DFT results

Within DFT (r2SCAN), Fe2MnLa2 [C2/m] is found to have a compression modulus of 50 GPa.